Simulation summary

Formula & Case & Method & Remark & Result \\
\hline
Si(110), with one H on each top Si atom, then modified (added HF: 4.8 per nm²) & recoil ejection of SiF3 from the surface, kick along the outward normal to the group SiF3 as a whole, which has 1 Si-Si bond to the surface and whose Si lies 1.43 Å below the highest atom, 1.25 nm² cell at 0 K & r2SCAN molecular dynamics & this method missed its lab check on differences between elements' cohesive energies; a weaker kick sends it skimming sideways, and might free it in the end; the threshold for a recoil of one of its atoms alone could be quite different & critical recoil energy 5.75 eV; ratio of the recoil energy threshold to the removal energy with atoms held fixed 1.82 \\
amorphous HfO2 with 6.7 OH per nm², then modified (added HCl: 6.7 per nm²) & recoil ejection of H3O from the surface, H3O kicked as a whole along the outward surface normal, no covalent bonds to the surface, O 0.41 Å below the highest atom, 1.19 nm² cell, 0 K & r2SCAN molecular dynamics & not checked against measurements; it's an ion on the surface but leaves neutral, so this includes moving an electron; may be off, as the trajectory didn't conserve energy well; a learned potential made the glass; the threshold for a recoil of one of its atoms alone could be quite different & minimum recoil energy for the O to leave as H2O 3.35 eV \\